Simulation summary

According to HSE, rhombohedral RbYS2 in R-3m has a calculated smallest valence-to-conduction band separation at the same k-point of 3.99 eV.
According to r2SCANh, hexagonal Sr2Sn3O8 in P6_3mc has a calculated smallest valence-to-conduction band separation at the same k-point of 3.58 eV, a calculated band gap including spin-orbit coupling of 3.49 eV, a density of 5.48 g/cm³ and a ΔE vs. competing phases of 132 meV per atom.
At the HSE level, Li8Nb2O9 in P-1 shows a calculated smallest valence-to-conduction band separation at the same k-point of 5.04 eV, a calculated band gap including spin-orbit coupling of 5.02 eV, a density of 3.58 g/cm³ and a ΔE vs. competing phases of -12 meV per atom.
According to HSE, orthorhombic Ag2SnSeS2 in Imm2 has a calculated smallest valence-to-conduction band separation at the same k-point of 0.55 eV and a calculated band gap including spin-orbit coupling of 0.52 eV.
According to HSE, tetragonal K3Mg2F7 in I4/mmm has a calculated smallest valence-to-conduction band separation at the same k-point of 9.20 eV.
According to HSE, monoclinic NaMnCl4 in C2/c has a calculated smallest valence-to-conduction band separation at the same k-point of 2.71 eV.
At the r2SCANh level, rhombohedral Y3BiO6 in R-3 shows a calculated smallest valence-to-conduction band separation at the same k-point of 3.79 eV, a calculated band gap including spin-orbit coupling of 3.36 eV, a density of 6.14 g/cm³ and a ΔE vs. competing phases of 99 meV per atom.
At the HSE level, monoclinic K2(H3PO4)(SeO4) in Pc shows a calculated smallest valence-to-conduction band separation at the same k-point of 6.50 eV, a calculated band gap including spin-orbit coupling of 6.42 eV, a density of 2.54 g/cm³ and a ΔE vs. competing phases of -2 meV per atom.
At the HSE level, orthorhombic CaNb2O6 in Pmma shows a calculated smallest valence-to-conduction band separation at the same k-point of 4.14 eV, a calculated band gap including spin-orbit coupling of 3.70 eV, a density of 4.05 g/cm³ and a ΔE vs. competing phases of 62 meV per atom. Experiment gives CaNb2O6 (Pbcn) a density of 4.76 g/cm³ (from XRD lattice parameters).
At the HSE level, hexagonal Sr3Rh(CN)3 in P6_3/m shows a calculated smallest valence-to-conduction band separation at the same k-point of 1.81 eV and a calculated band gap including spin-orbit coupling of 1.44 eV.
According to HSE, monoclinic Cd2ScSbO6 in P2_1/c has a calculated smallest valence-to-conduction band separation at the same k-point of 3.70 eV and a calculated band gap including spin-orbit coupling of 3.70 eV.
At the HSE level, Zn2SiO4-III in Pnma shows a calculated smallest valence-to-conduction band separation at the same k-point of 4.74 eV. Experiment gives Zn2SiO4 (willemite, R-3) a band gap of 5.4 eV.